First-principles data

Calculations on AgAlGeS$_4$ (space group I$\bar{4}$) (+2% uniaxial deformation along [001]) with TASK yield an onset of strong absorption (10 per μm) of 3.300 eV, a reflectance at 589 nm of 16.51 %, a refractive index at 589 nm of 2.369, an extinction coefficient at 589 nm of 0.000, a refractive index at 193 nm of 2.643 and an extinction coefficient at 193 nm of 1.386.